Computed values

[r2SCAN meta-GGA] PbZrO3 (space group Pba2) (remark: has imaginary modes): softest phonon mode frequency (negative if unstable) = -15 1/cm, ω_max = 796 1/cm, frequency of the highest longitudinal optical (LO) mode at the Γ point = 777 1/cm
[r2SCAN+rVV10] K₃As₂Br₉ (space group P6₃/m, hexagonal) (remark: has imaginary modes): softest phonon mode frequency (negative if unstable) = -16 1/cm, ω_max = 248 1/cm, frequency of the highest longitudinal optical (LO) mode at the Γ point = 247 1/cm
[r2SCAN+rVV10] caesium silver bismuth bromide double perovskite (remark: has imaginary modes): softest phonon mode frequency (negative if unstable) = -15 1/cm, ω_max = 187 1/cm
[r2SCAN+U] ordered Ba₀.₇₅Sr₀.₂₅CoO₃ (space group Pmm2, orthorhombic) (remark: has imaginary modes): softest phonon mode frequency (negative if unstable) = -198 1/cm, ω_max = 688 1/cm, frequency of the highest longitudinal optical (LO) mode at the Γ point = 678 1/cm
[r2SCAN meta-GGA] iron disilicide (space group Fm3̄m, cubic) (remark: has imaginary modes): softest phonon mode frequency (negative if unstable) = -57 1/cm, ω_max = 375 1/cm
[r2SCAN+U] sodium hafnium vanadium fluoride (NaHf₂VF₁₁) (space group C2/m, monoclinic) (remark: has imaginary modes): softest phonon mode frequency (negative if unstable) = -52 1/cm, ω_max = 652 1/cm, frequency of the highest longitudinal optical (LO) mode at the Γ point = 650 1/cm
[r2SCAN meta-GGA] hcp elemental iron (space group P6₃/mmc, hexagonal) (remark: has imaginary modes): softest phonon mode frequency (negative if unstable) = -121 1/cm, ω_max = 322 1/cm
[r2SCAN meta-GGA] cesium neodymium niobium oxide (CsNdNb₂O₇) (space group P4/mmm, tetragonal) (remark: has imaginary modes): softest phonon mode frequency (negative if unstable) = -164 1/cm, ω_max = 929 1/cm
[r2SCAN meta-GGA] Ba3Bi2F12 (space group P1) (remark: has imaginary modes): softest phonon mode frequency (negative if unstable) = -49 1/cm, ω_max = 497 1/cm, frequency of the highest longitudinal optical (LO) mode at the Γ point = 497 1/cm
[r2SCAN meta-GGA] strontium aluminum titanium oxide (SrAl₂TiO₆) (space group C2/c, monoclinic) (remark: has imaginary modes): softest phonon mode frequency (negative if unstable) = -34 1/cm, ω_max = 912 1/cm, frequency of the highest longitudinal optical (LO) mode at the Γ point = 912 1/cm
[r2SCAN meta-GGA] Nb₂Ti₃La₂Ba₄O₁₈ (space group R3̄m, rhombohedral) (remark: has imaginary modes): softest phonon mode frequency (negative if unstable) = -109 1/cm, ω_max = 838 1/cm, frequency of the highest longitudinal optical (LO) mode at the Γ point = 838 1/cm
[r2SCAN+U] CrSn(SO4)2 (space group C2/m) (remark: has imaginary modes): softest phonon mode frequency (negative if unstable) = -71 1/cm, ω_max = 1277 1/cm, frequency of the highest longitudinal optical (LO) mode at the Γ point = 1275 1/cm
[r2SCAN meta-GGA] Ba3Al2HfO8 (space group P-3m1) (remark: has imaginary modes): softest phonon mode frequency (negative if unstable) = -95 1/cm, ω_max = 938 1/cm, frequency of the highest longitudinal optical (LO) mode at the Γ point = 936 1/cm
[r2SCAN meta-GGA] yttrium iridium oxide (YIrO₅) (space group C2/c, monoclinic) (remark: has imaginary modes): softest phonon mode frequency (negative if unstable) = -59 1/cm
[r2SCAN meta-GGA] GdCd4O(BO3)3 (space group Cm) (remark: has imaginary modes): softest phonon mode frequency (negative if unstable) = -41 1/cm, ω_max = 1344 1/cm, frequency of the highest longitudinal optical (LO) mode at the Γ point = 1339 1/cm
[r2SCAN meta-GGA] scandium aluminum fluoride (Sc₂AlF₉) (space group P3̄m1, trigonal) (remark: has imaginary modes): softest phonon mode frequency (negative if unstable) = -35 1/cm, ω_max = 729 1/cm, frequency of the highest longitudinal optical (LO) mode at the Γ point = 729 1/cm